Computed values

According to HSE06 on r²SCAN geometries, an O atom (bonded to 1 In, 2 Ga and 1 Zn; 2.62 Å from the defect) at an O vacancy holding one H (charge +1; as H on metal; the missing O was bonded to 2 In and 1 Ga; nearest metals Ga at 1.9 Å, In at 2.3 Å, In at 2.6 Å, Zn at 2.8 Å and In at 3.1 Å) in non-crystalline InGaZnO4 formed by cooling at 270 kelvin per picosecond (remark: such values missed their lab check; a learned potential made the glass) has a ¹⁷O quadrupolar coupling constant C_Q of 3.05 MHz.